[r²SCAN+rVV10] B3 calcium monotelluride: bulk modulus = 28 GPa [expt.: CaTe (NaCl type, Fm-3m): bulk modulus = 42 GPa (mean cation polyhedral modulus, equals crystal's by symmetry)]
[r²SCAN+U] monoclinic ordered In1.75Ga0.25V2O7 in #5 (remark: the magnetic order is undecided): largest site-resolved magnetic moment = 1.18 μ_B, magnetic polarization J = 0.16 T, energy advantage of parallel spin alignment over the best alternative arrangement = 0.0 meV per magnetic atom